Calculated properties

## otherwise clean GaAs(110), reaction SH* → S* + H* (decomposition of an adsorbed fragment; the group's H moves to a surface As atom that is bonded to its site) at two bonded surface atoms (Ga-SH and As-H), 1.35 nm² cell
r²SCAN+rVV10 results
interatomic distance of the newly created H-As bond in the reaction product: 1.51 angstrom